At the r2SCAN+rVV10 level, Li in an interstitial position in stibnite antimony(III) sulfide (Pnma, No. 62) shows a Bader charge of the Li atom in charge state +1 of 0.88 e.